RPBE at r2SCAN's lattice run on zirconium silicate (I41/amd, tetragonal), hydrogen–phosphorus complex (H_i–P_Si), charge 0, Cs symmetry finished: bond length P-H (at the defect) = 1.400 Å